DFT results

r²SCAN predicts that Zn2(PO4)(OH) (P-1) has a formation energy from the elements of -1.9 eV atom⁻¹.